DFT results

Au2 La1 Si2 in I4/mmm, element: Au by PBEsol, harmonic → one-dimensional root mean square displacement of gold atoms at 298 K (PBEsol) 0.095 angstrom